First-principles data

We ran DFT-PBEsol on Ti at the Σ17(410)[001] STGB in fcc Cu (one segregated atom for every 0.79 nm² of boundary) (remark: only its sign in r2SCAN was checked against measurements) and found that its Rice-Wang change in the work of separation per solute atom (negative if embrittling) (solute at its most stable site on either fracture surface) is 0.52 eV.
We ran DFT-r2SCAN on substitutional Cu on the Al site at the Σ3 (111)[1-10] symmetric tilt grain boundary of CsCl-type NiAl (one segregated atom for every 0.57 nm² of boundary) (remark: not checked against measurements) and found that its Rice-Wang change in the work of separation per solute atom (negative if embrittling) (solute at its most stable site on either fracture surface) is -0.07 eV, its change in the work of separation per area (solute at its most stable site on either fracture surface) is -0.02 J/m² and its free-surface segregation energy from a substitutional site in bulk NiAl (negative if bound) (solute at its most stable site on either fracture surface) is -0.08 eV.
When Zn at the Σ7 (321)[-111] symmetric tilt grain boundary in bcc Mo (one segregated atom for every 0.93 nm² of boundary) is calculated with RPBE (remark: only its sign in r2SCAN was checked against measurements), the Rice-Wang change in the work of separation per solute atom (negative if embrittling) (solute at its most stable site on either fracture surface) is -0.81 eV.
We ran DFT-r2SCAN on F-doped Σ11 (113)[1-10] symmetric tilt grain boundary in fcc Rh (one segregated atom for every 0.84 nm² of boundary) (remark: only its sign was checked against measurements) and found that its Rice-Wang change in the work of separation per solute atom (negative if embrittling) (solute left where the cleavage finds it) is -2.52 eV and its change in the work of separation per area (solute left where the cleavage finds it) is -0.48 J/m².